Simulation summary

Within r2SCAN, for the best-conducting or the mean polarisation, Ti3S4 in P63/m (remark: above a zero of ε1 at 0.42 eV that is too damped to count) is found to have a lowest plasmon energy (best-conducting or mean polarization) of 2.79 eV.
Within r2SCAN, for the best-conducting or the mean polarisation, Ag$_{2}$MgCa in Fm-3m (remark: above a zero of ε1 at 4.17 eV that is too damped to count) is found to have a lowest plasmon energy (best-conducting or mean polarization) of 7.67 eV.
Within r2SCAN, for the best-conducting or the mean polarisation, CaCu5 in P6/mmm is found to have a lowest plasmon energy (best-conducting or mean polarization) of 7.73 eV.
NiAs2 in Fm-3m (wavelength: 633, thickness: 10) was studied in PBEsol, for the best-conducting or the mean polarisation, where its lowest plasmon energy (best-conducting or mean polarization) equals 19.86 eV.
Within PBEsol, for the best-conducting or the mean polarisation, Y$_{2}$CaC$_{6}$ in C2/m (wavelength: 532, thickness: 10) is found to have a lowest plasmon energy (best-conducting or mean polarization) of 2.62 eV.
Within r2SCAN+rVV10, for the best-conducting or the mean polarisation, KCu4P2 in R-3m is found to have a lowest plasmon energy (best-conducting or mean polarization) of 1.44 eV.
Within r2SCAN, for the best-conducting or the mean polarisation, In$_{2}$Zr$_{5}$C$_{3}$ in R-3m is found to have a lowest plasmon energy (best-conducting or mean polarization) of 15.84 eV.
Pd$_{2}$MgLu in P4/mmm was studied in r2SCAN, for the best-conducting or the mean polarisation, where its lowest plasmon energy (best-conducting or mean polarization) equals 12.49 eV.